Computed values

formula; symmetry; case; method; remark; result; measured
CrIrTe (chromium iridium telluride); Cmcm; +2.4% shear strain between [010] and [001]; r2SCAN+rVV10; -; density of states within about 0.2 eV of the Fermi level 0.357 states/eV per atom; -
NaAg2BiBr4Cl2; P1; -; DD-r2SCANH; -; theoretical band gap 4.42 eV; -
NiAs-type MgSe; -; +1.5% biaxial strain in the (0001) plane; HSE06; -; "theoretical smallest direct gap 3.199 eV; energy relative to the unstrained cell 4.409 meV/atom; mean in-plane stress, positive in tension 2.212 GPa"; unstrained MgSe (zincblende, F-43m): band gap 4.0 eV
TiSn2S5Se; Cm; -; vdW-DF-cx; doubtful: the gap is so narrow that the bands may be crossed or inverted; theoretical smallest direct gap 0.498 eV; -